DFT results

According to PBE, a neutral Ga-on-Sb antisite in InGa3Sb4 (P-43m) (32-atom cell, from the pure elements) (remark: doubtful) has a formation energy of 0.76 eV.